Calculated properties

Within r2SCAN+rVV10, a C atom (bonded to 3 H, and to Ru of the surface) of intact adsorbed CH3 on Ru(0001), with a full layer of H in fcc hollows (coverage 0.99 per nm²) (remark: at best metastable, as a reacted form is lower) is found to have a C–H bond length of 1.09 angstrom, a d(C–Ru_surf) of 2.21 angstrom and a Δz above the uppermost heavy atom of the adsorbate-free surface of 2.4 angstrom. Within r2SCAN+rVV10, initially clean rutile SnO2(110) with 7.0 adsorbed HF molecules per nm² (cell area 1.29 nm²) (remark: from a provisional projection; sensitive to the slab's thickness) is found to have a bond-averaged H-O ICOHP for added H atoms with O coordination number 1 of -9.09 eV and an ICOBI_avg (H–O) for added H with 1 H–O bonds of 0.71. A defect pair of Zr-site Ti and O-site F in monoclinic ZrO2 (charge -1, spin 1, on the O site with 3 Zr at a mean 2.09 Å, about C1 symmetry, nucleus: Zr with 7 O at 2.09 to 2.27 Å, 3.28 Å from the atom with the most spin) was studied in PBEsol on HSE06 geometries (remark: not checked against measurements), where its e²qQ/h (⁹¹Zr) equals 12.8 MHz. An O atom (bonded to 3 Ga; 2.78 Å from the defect) at interstitial H (charge -1; as H on metal; nearest metals Ga at 1.6 Å, Ga at 2.7 Å, Zn at 2.8 Å, Zn at 3.0 Å and Ga at 3.0 Å) in amorphous Ga-Zn mixed oxide with a molar Ga-to-Zn ratio of 2:1 was studied in r2SCAN (remark: such values missed their lab check; a learned potential made the glass; usually not the lowest form at this charge; includes a lasting rearrangement of the glass), where its C_Q(¹⁷O) equals 4.22 MHz and its asymmetry parameter η of the electric field gradient tensor equals 0.33. SiH3Cl* scission to SiH2Cl* + H* on Si-terminated IrSi (011) (axis convention b < a < c) precovered by 10.2 F nm⁻² (A = 1.57 nm²) was studied in harmonic transition-state theory on rev-vdW-DF2 (remark: this method missed its lab check on clean surfaces' barriers; the layer has a lower arrangement that the search missed; the saddle has no imaginary mode on a rigid slab; the surface itself rearranges; counts from the reactant's rearranged layer; the top may be too high, as its layer is in a higher form than the reactant's; the search may have missed a lower arrangement of the layer; may include a further rebuilding of the surface; any barrier to entering the layer is left out; DFT didn't follow the whole path; may be too fast, as any rise to the separated fragments isn't counted), where its log10(s_r) at 300 °C, with s_r the reactive sticking coefficient without blocking by the layer equals -2.0. Within r2SCAN+rVV10, a free-standing (0001) film of 6 cation layers cut from wurtzite (P63mc) GaN (2×2 cell, with 3 × (OH⁻ added on the positive face and H⁺ added on the negative face) per 35 Å² cell) (remark: not checked against measurements; sensitive to the arrangement of H; the k-mesh can miss a band edge) is found to have an electron affinity (EA) based on the bulk conduction band edge, on the face with positive polarisation charge of 2.85 eV. Within HSE06, Si-site Rh in beta-Si3N4 (charge -2, spin 3/2, about Cs symmetry, nucleus: N with 2 Si at 1.64 Å and 1 Rh at 2.04 Å, 2.04 Å from the atom with the most spin, mean of 2 alike) is found to have a ¹⁴N A-tensor eigenvalue of smallest magnitude of 4.11 MHz, an intermediate-magnitude principal value of the ¹⁴N hyperfine tensor of 4.82 MHz, a ¹⁴N HFC tensor principal value of greatest magnitude of 8.60 MHz and a core-polarization contribution to the ¹⁴N isotropic hyperfine coupling constant of -1.70 MHz. Al-site Ti in zinc blende AlAs (M_tot = 1 μ_B at q = 0, M_tot = 2 μ_B at q = -1) was studied in r2SCAN (remark: such values missed their lab check), where its luminescence band width at 0 K for capture of a hole by the defect with charge -1 equals 0.14 eV. wurtzite-type ZnO containing Ga at 12.5% of cation sites and charge-balancing cation vacancies at 6.25% of cation sites (zero stress, one Zn39Ga6O48 SQS supercell, best unconstrained minimum-energy path found for switching 48 f.u.) was studied in LDA (remark: not checked against measurements), where its polarization switching barrier equals 52.5 meV per formula unit. diffusion of the pair of substitutional Si and a vacancy on Ti sites along the Σ13 (510)[001] symmetric tilt grain boundary in rock-salt TiN was studied in RPBE (remark: not checked against measurements), where its barrier height for diffusive migration along [1-50] equals 3.67 eV. A surface O atom (bonded to H and Ge, and to Mo of the adsorbate; donating an H bond to O; 0.1 Å below the adsorbate-free surface's top heavy atom) beside intact adsorbed MoO2Cl2 on Ge(100)-2×1 surface saturated with H–Ge–Ge–OH dimers, all oriented the same way within a row (at a coverage of 0.78/nm²) was studied in r2SCAN on r2SCAN+rVV10 geometries, where its ground-state partial charge on O from Bader analysis equals -1.25 e and its final-state partial charge on O from Bader analysis, including the charge of the core hole equals -0.86 e. Within r2SCAN+rVV10, the etch step (*Ge)2(*GeCl)SiCl + Cl(g) → (*Ge)2SiCl2 + *GeCl• (Cl• breaking the Si-Ge dimer bond, from the Si side) on Si0.5Ge0.5(100)-(2×1), with one Cl on each dimer atom (bonded neighbors of one Si in the initial state: Cl (2.04 Å), Ge (2.38 Å), Ge (2.39 Å), Ge (2.46 Å), lateral cell area 1.22 nm²) (remark: this method missed its lab check on barriers; its electronic state is in doubt; one random arrangement of the alloy; semilocal DFT tends to lower or remove radicals' barriers) is found to have an activation energy referenced to the starting configuration of the path of 0.02 eV and a reverse activation barrier, E_a,rev of 0.32 eV. Within collision-limit rate theory on CCSD(T)//ωB97X-D3(BJ), the gas-phase ligand exchange CuCl + Si(CH3)3(N(CH3)2) → Cu(N(CH3)2) + SiCl(CH3)3 (remark: not checked against measurements; no saddle was found, and the real rate may be far lower; the pair may be trapped as a complex) is found to have an upper limit to log₁₀ k at 100 °C (high-pressure limit, k in cm³ molecule⁻¹ s⁻¹) of -21.1, an upper limit to log₁₀ k at 200 °C (high-pressure limit, k in cm³ molecule⁻¹ s⁻¹) of -18.4, an upper limit to log₁₀ k at 300 °C (high-pressure limit, k in cm³ molecule⁻¹ s⁻¹) of -16.7 and an upper limit to log₁₀ k at 400 °C (high-pressure limit, k in cm³ molecule⁻¹ s⁻¹) of -15.4. The recoil ejection of O from the surface of fluorinated α-Al2O3(0001) slab with 15.3 nm⁻² bridging F (O atom held by 4 O-Al bonds to the surface, 2.07 Å below the outermost atom, recoil direction 50° from the outward normal with random open azimuth, 1.37 nm² cell, 0 K) was studied in r2SCAN (remark: not checked against measurements), where its energy to remove a neutral O atom to infinity without relaxation equals 10.41 eV. Within r2SCAN, an O atom (bonded to 2 In and 1 Zn; to 2 In and 2 Zn without the defect; 3.18 Å from the defect) at an O vacancy (charge +2; the missing O was bonded to 1 In, 1 Ga and 2 Zn; nearest metals Zn at 2.6 Å, In at 2.6 Å, Ga at 2.7 Å, Zn at 2.8 Å and Ga at 3.2 Å) in amorphous In-Ga-Zn oxide (In:Ga:Zn = 1:1:4) (remark: such values missed their lab check; a learned potential made the glass; the sign means little, as η is near 1) is found to have a C_Q(¹⁷O) of 4.16 MHz and an asymmetry parameter η of the electric field gradient tensor of 0.96. Within r2SCAN+rVV10, one triplet O2 molecule in non-crystalline As2Se3 (TS geometry at one supercell's bottleneck, centred 1.57 Å from the nearest atom of the empty host, with a closest O–As contact of 2.91 Å) (remark: a learned potential made the glass; the search can miss sites where the gas takes an electron or reacts; one of the path's saddles is unconfirmed, so the barrier may be too low) is found to have a largest harmonic wavenumber of the guest species with the host immobilized of 1530 1/cm, a 2nd highest harmonic frequency from the guest-only partial Hessian of 170 1/cm, a 3rd highest harmonic frequency of the guest (host atoms fixed) of 160 1/cm, a harmonic wavenumber ν̃ of the 4th highest guest mode in a rigid glass matrix of 130 1/cm and a harmonic wavenumber ν̃ of the 5th highest guest mode in a rigid glass matrix of 110 1/cm. A surface O atom (bonded to Zn, and to Zn of the adsorbate; accepting an H bond from O; 0.7 Å above the adsorbate-free surface's top heavy atom) beside the adsorbed product of the step O-ZnEt* + H2O2 → O-Zn(OEt)* + H2O (earlier: ZnEt2 binds at O-H and loses Et as C2H6) on hydroxylated wurtzite ZnO(0001), with 5.6 bridging OH per nm² (coverage 0.92 per nm²) was studied in r2SCAN ΔSCF on r2SCAN+rVV10 geometries (remark: its lab check passed, but had no case like this; the slab has an unscreened polarization field; the slab's own field lowers the top's lines by roughly 0.2 eV against the substrate's; the product may have lower forms), where its O 1s core ionization energy (relative to the vacuum level of the surface with no adsorbate, calibrated using one experimental peak) equals 531.60 eV, its O 1s CLS relative to the substrate component equals -1.68 eV and its ΔBE_initial(O 1s) vs. substrate peak equals -1.71 eV. Hf-site Co in ordered Hf0.5Zr0.5O2 (space group Pc) (polar orthorhombic phase, Hf and Zr in alternate (001) planes, charge +1, spin 1, about C1 symmetry, nucleus: O with 1 Co at 1.88 Å, 1 Hf at 2.14 Å and 2 Zr at 2.15 to 2.30 Å, 1.88 Å from the atom with the most spin) was studied in r2SCAN on HSE06 geometries (remark: a lower, rearranged state exists; the ground state is unsure; in a test radical the isotropic part was over 25% off the all-electron value), where its ¹⁷O Fermi contact term equals 1.81 MHz and its anisotropic ¹⁷O hyperfine coupling constant b (A∥ = a + 2b) equals 2.73 MHz. Within HSE06, a near-interfacial C DB (three back bonds to Si) with added Br in a stack of SiO2 on {0001}-oriented 4H-SiC (depth 0.9 Å in the 4H-SiC, SiO2 on C-face (000-1), interface 2) (remark: one site in one model; shallow levels aren't counted; a lower structure may be missing; its depth differs with its charge) is found to have a stable charge state q at E_F = E_V (4H-SiC) of 1 e and a most stable charge state when E_F lies at the CBM of 4H-SiC of 0.00 e. Within PBEsol, Cr-doped monoclinic Hf0.5Zr0.5O2 (P21/c) with Cr on 18.8% of cation sites and charge-compensating vacancies on 4.69% of O sites (zero pressure, one Hf13Zr13Cr6O61 SQS) (remark: not checked against measurements) is found to have an energy relative to the polar orthorhombic Pca2_1 phase of -36.8 meV per formula unit. Within r2SCAN, an In atom (bonded to 6 O; 2.57 Å from the defect) at interstitial H (charge +1; as a hydroxyl; nearest metals Zn at 2.5 Å, In at 2.6 Å, In at 2.6 Å, In at 3.0 Å and Zn at 3.2 Å) in amorphous In-Zn oxide (In:Zn = 5:1) (remark: not checked against measurements; a learned potential made the glass; without the cell's charged background, about 0.2 eV higher per unit of positive charge; with the core hole its sign may differ) is found to have a ΔE_B(In 1s, initial state) with respect to the pristine-film In average of -0.42 eV and an In 1s binding energy shift without final-state effects, relative to the same atom in the absence of the defect of 0.31 eV. Al-site Na in ordered In0.125Al0.875N (space group Cm) (chemically ordered alloy, 2a site, 4 N neighbors, mean bond length 1.91 Å) was studied in HSE06 (remark: the host's gap may be too narrow), where its (1+/0) level relative to the valence band maximum equals 0.51 eV, its (1+/0) level's depth below the conduction band minimum equals 4.03 eV, its (0/1-) level relative to the valence band maximum equals 1.10 eV and its (0/1-) level's depth below the conduction band minimum equals 3.44 eV. boundary diffusion of interstitial O along the [001]-axis Σ5 (310) symmetric tilt grain boundary in CsCl-type RhAl was studied in r2SCAN (remark: not checked against measurements), where its barrier height for diffusive migration along [001] equals 1.12 eV, its barrier height for diffusive migration along [1-30] equals 3.38 eV, its lowest-direction migration energy relative to bulk equals 0.67 eV and its migration barrier in the easiest direction minus the bulk's, plus the segregation energy equals -2.21 eV. Within TASK, interstitial hydrogen near the interface of amorphous SiO2 on (-201) β-Ga2O3 (5.2 Å into the β-Ga2O3 from interface 2, bonded to 1 O at charge +1, bonded to 2 Ga at charge -1) (remark: one site in one model; a metastable level in HSE06; the H stays a proton, with its electrons on the stack's own atoms; the same calculation in HSE06 missed its lab check) is found to have a (+1/0) charge transition level above the VBM of β-Ga2O3 of 4.17 eV and a (0/-1) charge transition level above the VBM of β-Ga2O3 of 2.36 eV.